Simulation summary

## Bi2SbAs3Se2Te7, two-dimensional crystal
DFT-PBE results
mixing enthalpy ΔH_mix with respect to Bi2Sb4Se2Te7 and Bi2As4Se2Te7 in the same 2D structure: -1.041 meV atom⁻¹